Calculations on In₃₁MoSe₄₀S₈ in P1 with r2SCAN+rVV10 (remark: the magnetic order is undecided) yield a net spin moment of 0.04 μB/atom.